{"formula": "Ga₂O₃ with an amorphous structure", "case": "Ga atom (bonded to 5 O; 3.42 Å from the defect) at an O vacancy (charge 0; the missing O was bonded to 3 Ga; nearest metals Ga at 1.6 Å, Ga at 1.7 Å, Ga at 1.8 Å, Ga at 3.2 Å and Ga at 3.4 Å)", "xc": "DFT-r2SCAN", "remark": "such values missed their lab check; a learned potential made the glass", "⁷¹Ga QCC (C_Q) [MHz]": -11.7, "asymmetry parameter of the nuclear quadrupole interaction": 0.28}
{"formula": "a-In-Ga-O (cation ratio In:Ga = 1:2)", "case": "Ga atom (bonded to 5 O; 3.46 Å from the defect) at an O vacancy holding two H (charge +2; as one H on metal and a hydroxyl; the missing O was bonded to 2 In and 1 Ga; nearest metals Ga at 1.9 Å, In at 2.3 Å, In at 2.4 Å, In at 3.4 Å and Ga at 3.5 Å)", "xc": "HSE06 on r2SCAN geometries", "remark": "such values missed their lab check; a learned potential made the glass; includes a lasting rearrangement of the glass", "⁷¹Ga QCC (C_Q) [MHz]": 15.1}